Calculated properties

With LDA, we obtain for UFe2Si2 [I4/mmm] a V/N of 13.6 Å³/atom.